Calculated properties

| compound | system | functional | remark | lg(r_net / s⁻¹) per site, competing pathways excluded, T = 150 °C | lg(r_net / s⁻¹) per site, competing pathways excluded, T = 250 °C | lg(r_net / s⁻¹) per site, competing pathways excluded, T = 350 °C | lg(r_net / s⁻¹) per site, competing pathways excluded, T = 450 °C |
|---|---|---|---|---|---|---|---|
| pristine W(110) | reaction Si(nBu)(OH)3 → Si(nBu)(OH)2* + OH* (Si(nBu)(OH)3 = butyltrihydroxysilane), A = 1.13 nm², P = 10 Pa | transition-state theory on optB88-vdW//r2SCAN+rVV10 | r2SCAN+rVV10 missed its lab check on sticking probabilities; the adsorbed molecule has a nearly broken bond; the product can fall back, so it assumes a further step that takes 1 s | 4.3 | 4.3 | 2.5 | 0.0 |